DFT results

With r2SCAN with HSE06's shift, we obtain for amorphous B0.54Si0.46O1.459N0.18 (remark: a learned potential made the glass) a calculated Tauc gap of 6.02 eV and a refractive index at 633 nm of 1.511. With r2SCAN with HSE06's shift, we obtain for amorphous Ge38As25Se37 (remark: a learned potential made the glass; this method failed a lab check: Tauc gap, between like materials) a calculated Tauc gap of 0.924 eV.